First-principles data

| Crystal | Theory | Remark | Reaction energy relative to isolated adsorbed species, without coadsorbate interactions [eV] |
|---|---|---|---|
| reaction Al(CH$_{3}$)$_{3}$I* + ScI$_{2}$* → Al(CH$_{3}$)$_{2}$I* + Sc(CH$_{3}$)I$_{2}$* on the Al/Sc-terminated Al$_{3}$Sc(111) surface | optB88-vdW//rev-vdW-DF2 | this method puts whole depositions too far uphill; an adsorbate has partly split | -0.55 |